{"formula": "GaAlAsSb", "sg": "Pmc21", "case": "(010) surface, 21.6 Å film", "xc": "HSE06", "ionization energy [eV]": 5.00}
{"formula": "Cs4RbCuSb2 (cesium rubidium copper antimonide)", "sg": "R-3m, No. 166", "case": "(10-10) face, 9.1 Å thick film", "xc": "HSE06", "theoretical band-gap energy [eV]": 0.15}
{"formula": "YFeF6", "sg": "C2/m", "case": "(100) surface, 7.9 Å film", "xc": "HSE06", "theoretical band-gap energy [eV]": 2.45}
{"formula": "IrSbTe", "sg": "P213, No. 198", "xc": "r²SCAN", "hole effective mass (harmonic mean over directions) [m0]": 0.286}
{"formula": "Mn2CoBi3S6", "sg": "C2/m", "xc": "HISS", "electronic density of states near the Fermi level (within about 0.4 eV) [states/eV per atom]": 0.260, "spin polarisation of the electronic states near the Fermi level [%]": 51.91, "highest spin moment of any atom [μB]": 4.227}
{"formula": "cubic rhenium(VI) oxide", "sg": "Pm-3m, No. 221", "xc": "SOGGA", "electronic density of states near the Fermi level (within about 0.4 eV) [states/eV per atom]": 0.214}
{"formula": "Al5P3As2", "sg": "Cm", "case": "(010) surface, 5.9 Å film", "xc": "HISS", "remark": "doubtful: it includes the strain energy of another functional's geometry", "surface energy [J m-2]": 1.06}
{"formula": "AmCl3", "sg": "P63/m", "case": "(0001) surface, 6.2 Å film", "xc": "PBEsol", "highest spin moment of any atom [μB]": 5.963}
{"formula": "Ba2AuInO4 (barium gold indium oxide)", "sg": "P4/mmm, No. 123", "case": "neutral V_Ba, 32-atom simulation cell", "xc": "HSE03", "theoretical widest DOS gap near the Fermi level EF [eV]": 2.453, "theoretical gap between the highest occupied and lowest unoccupied levels [eV]": 0.000, "net magnetic moment of the simulation cell (spin only) [μB]": 2, "highest spin moment of any atom [μB]": 0.164}
{"formula": "Pt-Ag compound Pt7Ag4", "sg": "C2/m, No. 12", "xc": "SG4", "electronic density of states near the Fermi level (within about 0.4 eV) [states/eV per atom]": 0.782}
{"formula": "MnP-type PdSi", "sg": "Pnma", "case": "Pt substituting for Pd, 1 in 16", "xc": "HSE06", "electronic density of states near the Fermi level (within about 0.4 eV) [states/eV per atom]": 0.220}
{"formula": "Na3TlI4 (sodium thallium iodide)", "sg": "Cmmm, No. 65", "case": "Te_I (next to 5 Na and 1 Tl), 25% Te doping", "xc": "LDA", "theoretical widest DOS gap near the Fermi level EF [eV]": 1.994, "theoretical gap between the highest occupied and lowest unoccupied levels [eV]": 0.000}